Calculations on an In atom (bonded to 5 O at 2.05 to 2.20 Å) in amorphous InGaZnO4 (defect-free, quenched sample 3) with LAK on r2SCAN geometries (remark: such values missed their lab check, which had only other elements; a learned potential made the glass) yield a ¹¹⁵In quadrupolar coupling constant C_Q of 166 MHz.